DFT results

[vdW-DF-cx] BaSnI (#164): net moment = 0.00 μB/atom
[r2SCAN] Er2Pt (Fm-3m) (remark: 4f moments left out): net moment = 0.00 μB/atom
[r2SCAN] CaBeSi (#109): net moment = 0.00 μB/atom
[r2SCAN+U] Ba2NiThO6 (#225): net moment = 0.00 μB/atom
[r2SCAN] Rb2BaZnF6 (#4): net moment = 0.00 μB/atom
[r2SCAN] TiNb3Cu2 (#99): net moment = 0.00 μB/atom
[r2SCAN] Hf2PdAg2 (#139) (remark: the magnetic order is undecided): net moment = 0.20 μB/atom
[r2SCAN] MgScW3N6 (#162): net moment = 0.00 μB/atom
[r2SCAN] Ca2TiO4 (#14): net moment = 0.00 μB/atom
[r2SCAN+rVV10] Ba2BeBi2 (#72): net moment = 0.00 μB/atom
[r2SCAN] HfTaN2 (#166): net moment = 0.00 μB/atom
[r2SCAN+rVV10] Zr2HgH2 (I4/mmm): net moment = 0.00 μB/atom